DFT results

When orthorhombic CoTh$_{2}$N$_{3}$ in No. 71 is calculated with r²SCAN, the density ρ is 11.10 g/cm3, the signed distance to the hull of all other phases (positive above) is -2 meV atom⁻¹, the cohesion energy is 6.60 eV per atom and the density of states at the Fermi level is 0.20 per eV per atom. We ran r²SCAN+U on Na3AgCrO5 in P21/m and found that its density ρ is 3.30 g/cm3 and its signed distance to the hull of all other phases (positive above) is 50 meV atom⁻¹. When tetragonal LaMn$_{2}$As$_{2}$ in No. 139 is calculated with PBE, the density ρ is 6.76 g/cm3, the signed distance to the hull of all other phases (positive above) is 55 meV atom⁻¹, the cohesion energy is 4.28 eV per atom and the density of states at the Fermi level is 0.72 per eV per atom. When tetragonal PCl$_{13}$ in No. 82 is calculated with r²SCAN+D4, the density ρ is 1.93 g/cm3 and the signed distance to the hull of all other phases (positive above) is 2 meV atom⁻¹. When orthorhombic Rb$_{2}$PtSe$_{2}$ in No. 71 is calculated with r²SCAN+rVV10, the density ρ is 6.06 g/cm3, the signed distance to the hull of all other phases (positive above) is -94 meV atom⁻¹ and the cohesion energy is 3.69 eV per atom. When rhombohedral Be$_{2}$AlCN in No. 160 is calculated with r²SCAN+rVV10, the density ρ is 2.77 g/cm3, the signed distance to the hull of all other phases (positive above) is 147 meV atom⁻¹ and the cohesion energy is 5.51 eV per atom. We ran r²SCAN on tetragonal Zr$_{2}$HgGe$_{2}$Te$_{2}$ in No. 139 and found that its density ρ is 7.33 g/cm3, its signed distance to the hull of all other phases (positive above) is 14 meV atom⁻¹, its cohesion energy is 4.20 eV per atom and its density of states at the Fermi level is 0.22 per eV per atom. We ran r²SCAN on rhombohedral Li$_{3}$CaMnN$_{3}$ in No. 148 and found that its density ρ is 3.04 g/cm3, its signed distance to the hull of all other phases (positive above) is -25 meV atom⁻¹ and its cohesion energy is 3.86 eV per atom. Experimentally, Rb2CO3 (P21/c) has a density of 3.545 g/cm³. We ran r²SCAN on orthorhombic Rb$_{2}$CO$_{3}$ in No. 63 and found that its density ρ is 1.98 g/cm3 and its cohesion energy is 4.71 eV per atom. When La3NiBi4Te2 in P4/nmm is calculated with r²SCAN, the density ρ is 8.54 g/cm3, the signed distance to the hull of all other phases (positive above) is 13 meV atom⁻¹, the cohesion energy is 4.11 eV per atom and the density of states at the Fermi level is 0.39 per eV per atom. We ran r²SCAN+rVV10 on monoclinic Be$_{2}$SbO$_{2}$ in No. 14 and found that its density ρ is 3.78 g/cm3, its signed distance to the hull of all other phases (positive above) is 173 meV atom⁻¹ and its cohesion energy is 5.50 eV per atom. We ran r²SCAN+rVV10 on RbClF2 in P4/mmm and found that its density ρ is 3.10 g/cm3, its signed distance to the hull of all other phases (positive above) is 10 meV atom⁻¹ and its cohesion energy is 2.82 eV per atom. When orthorhombic W$_{2}$HI$_{2}$Br$_{3}$ in No. 40 is calculated with r²SCAN+U+rVV10, the density ρ is 5.55 g/cm3. When hexagonal KSnAs in No. 186 is calculated with rev-vdW-DF2, the density ρ is 4.08 g/cm3. When V2N (P-31m) is measured, the density is 5.99 g/cm³ (specific gravity). When beta-V$_{2}$N in No. 162 is calculated with r²SCAN+rVV10, the density ρ is 6.25 g/cm3, the signed distance to the hull of all other phases (positive above) is -119 meV atom⁻¹, the cohesion energy is 6.03 eV per atom and the density of states at the Fermi level is 0.51 per eV per atom. Measurements on NaBF4 (phase not stated) find a density of 2.47 g/cm³ (298 K, orthorhombic crystals). We ran PBE on orthorhombic NaBF$_{4}$ in No. 20 and found that its density ρ is 1.40 g/cm3, its signed distance to the hull of all other phases (positive above) is 27 meV atom⁻¹ and its cohesion energy is 4.92 eV per atom.